Computed values

- an Al vacancy with added 2 H near the interface of amorphous Al2O3 on amorphous InGaZnO4, 1.8 Å into the amorphous Al2O3 from interface 1: r²SCAN (remark: one site in one model; includes a wider rearrangement of the stack; not checked against measurements) ΔE of the passivation reaction with H2 molecules as reference, E_F = midgap of a-InGaZnO4 (ΔE < 0 exothermic) -4.95 eV
- V_O–2H complex near the a-SiO2/β-Ga2O3(-201) interface, 1.0 Å into the β-Ga2O3 from interface 1: HSE06 (remark: one site in one model; the passivant doesn't stay bonded at the defect; includes a wider rearrangement of the stack; not checked against measurements) passivation reaction energy (negative if exothermic) exchanging atoms with H2 molecules (Fermi level at mid-gap of β-Ga2O3) -1.06 eV
- V_O–H complex near the a-ZrO2/a-Al2O3 interface, 1.8 Å into the amorphous ZrO2 from interface 1: r²SCAN (remark: one site in one model; a lower structure may be missing; the passivant doesn't stay bonded at the defect; its depth differs with its charge; not checked against measurements) ΔE of the passivation reaction with H2 molecules as reference, E_F = midgap of a-ZrO2 (ΔE < 0 exothermic) 0.27 eV
- N-vacancy–2H complex near the interface of an Al2O3 overlayer on GaN(0001), 6.2 Å into the GaN from interface 2, the N face, (000-1), of GaN against Al2O3: HSE06 (remark: one site in one model; not checked against measurements) energy of reaction for passivation, with the atomic chemical potential fixed by H2 molecules and E_F at the centre of the GaN band gap (negative if energy is released) 0.35 eV
- missing oxygen atom with 2 added hydrogen atoms near the interface of o-Hf0.5Zr0.5O2(100) on a-Al2O3, 0.7 Å into the amorphous Al2O3 from interface 1: HSE06 (remark: one site in one model; a lower structure may be missing; not checked against measurements) ΔE_pass vs. H2 molecules (exothermic < 0), E_F at midgap of o-Hf0.5Zr0.5O2 -0.04 eV
- O vacancy with added H near the interface of SiO2 on Si0.75Ge0.25(001) strained to Si, 5.6 Å into the amorphous SiO2 from interface 1: HISS (remark: one site in one model; not checked against measurements) energy of reaction for passivation, with the atomic chemical potential fixed by H2 molecules and E_F at the centre of the Si0.75Ge0.25 band gap (negative if energy is released) 0.21 eV
- V_In with 2 added H near the a-HfO2/a-In2O3 interface, 3.0 Å into the amorphous In2O3 from interface 1: r²SCAN (remark: one site in one model; includes a wider rearrangement of the stack; not checked against measurements) ΔE of the passivation reaction with H2 molecules as reference, E_F = midgap of a-In2O3 (ΔE < 0 exothermic) -4.66 eV
- Al on Si's site with added H near the interface of SiO2 on the polar faces of 4H-SiC, 5.9 Å into the 4H-SiC from interface 1, the Si face, (0001), of 4H-SiC against SiO2: r²SCAN (remark: one site in one model; not checked against measurements) ΔE_rxn of passivation by atom exchange with molecular H2 (< 0 if exothermic, mid-gap Fermi level in 4H-SiC) 1.26 eV
- C on N's site with added H near the interface of Si3N4 on the polar faces of GaN, 1.4 Å into the GaN from interface 1, the Ga face, (0001), of GaN against Si3N4: HISS (remark: one site in one model; its depth differs with its charge; not checked against measurements) energy of reaction for passivation, with the atomic chemical potential fixed by H2 molecules and E_F at the centre of the GaN band gap (negative if energy is released) -1.61 eV